{"formula": "non-crystalline HfO2 with 6.7 surface OH groups per square nanometer", "case": "reaction Hf(NMe2)4 → HfC8H24N4(H)* (in which the surface's O-H bond parts, with what it took from the surface in brackets; Hf(NMe2)4 = tetrakis(dimethylamido)hafnium) at a full inhibitor layer of trichloro(propyl)silane (bound by Si(nPr)Cl3 + H* → SiC3H7Cl2* + HCl; 2.5 per nm²), less one molecule per cell,, surface cell area 1.19 nm², p = 10 Pa", "xc": "transition-state theory on optB88-vdW//r2SCAN+rVV10", "remark": "not checked against measurements; one patch of a glass that a learned potential made; with estimated vibrations", "common logarithm of the forward reaction rate coefficient (per second, from the adsorbed state) at 250 °C": 10.9}
{"formula": "bare W(110)", "case": "reaction Mo(CO)6 → Mo(CO)5* + CO* at a full inhibitor layer of methanesulfonic acid (bound by MeSO3H → CH3SO3* + ½ H2; 6.1 per nm²), 1.48 nm² cell, gas at 10 Pa", "xc": "transition-state theory on optB88-vdW//r2SCAN+rVV10", "remark": "not checked against measurements; from a constrained structure, not a true saddle; with estimated vibrations", "common logarithm of the forward reaction rate coefficient (per second, from the adsorbed state) at 250 °C": -65.4}
{"formula": "clean Ru(0001)", "case": "reaction [C4H11O3P]* + Ru(tmm)(CO)3 → [C4H11O3P]Ru(tmm)(CO)2* + CO (Ru(tmm)(CO)3 = tricarbonyl(trimethylenemethane)ruthenium) at a full inhibitor layer of butylphosphonic acid (bound by BuPO3H2 → PC4H10O3* + ½ H2; 5.7 per nm²), less one molecule per cell,, surface cell area 1.57 nm², p = 10 Pa", "xc": "transition-state theory on rev-vdW-DF2//r2SCAN+rVV10", "remark": "not checked against measurements; from a constrained structure, not a true saddle; the reference layer relaxed to a lower form; with estimated vibrations", "common logarithm of the forward reaction rate coefficient (per second, from the adsorbed state) at 250 °C": -27.1}
{"formula": "methylated amorphous SiO2 (a model of SiOCH), with 2.8 Si-CH3 and 1.4 OH per nm²", "case": "reaction O-H* + MoOF4 → O-MoF4(OH)*, 1.45 nm² cell, gas at 10 Pa", "xc": "transition-state theory on ωB97M-V//r2SCAN+rVV10", "remark": "r2SCAN+rVV10 missed its lab check on sticking probabilities; a higher saddle may lie on the way; an unconfirmed saddle; one patch of a glass that a learned potential made; the slab may have a lower form; with estimated vibrations", "common logarithm of the forward reaction rate coefficient (per second, from the adsorbed state) at 250 °C": -3.8}
{"formula": "amorphous Si3N4 with 4.3 NH2 and 4.3 NH per 100 Å² of surface", "case": "reaction EtSH → SEt* + H* (by S-H scission, opening one of the surface's Si-N bonds; EtSH = ethanethiol), surface cell area 1.16 nm², p = 10 Pa", "xc": "transition-state theory on optB88-vdW//r2SCAN+rVV10", "remark": "r2SCAN+rVV10 missed its lab check on sticking probabilities; its edge-sharing tetrahedra may be unusually reactive; one patch of a glass that a learned potential made; the slab has a lower form; with estimated vibrations", "common logarithm of the forward reaction rate coefficient (per second, from the adsorbed state) at 250 °C": 4.3}
{"formula": "non-crystalline Al2O3 with 7.2 surface OH groups per square nanometer", "case": "reaction MoCl5 → MoCl4* + Cl* at a full inhibitor layer of benzenethiol (bound by PhSH + OH* → C6H5S* + H2O; 2.7 per nm²), less one molecule per cell,, surface cell area 1.11 nm², p = 10 Pa", "xc": "transition-state theory on HSE06-D3(BJ)//r2SCAN+rVV10", "remark": "not checked against measurements; its electronic state is in doubt; one patch of a glass that a learned potential made; the slab has a lower form; with estimated vibrations", "common logarithm of the forward reaction rate coefficient (per second, from the adsorbed state) at 400 °C": 6.4}